Computed values

CrFe2Ru [I4/mmm] by MACE-MPA-0 (machine-learned potential) -> frequency of the lowest Γ-point optical mode (negative values denote imaginary frequencies) 114.6 1/cm